First-principles data

1. CoI2 in P4/mmm: SCAN (remark: not the ground state) density of states within about 0.2 eV of the Fermi level 0.649 states/eV per atom, mean Fermi velocity 3.525 10⁵ m/s, spin polarisation near the Fermi level -56.99 %, largest spin moment on one atom 2.196 μB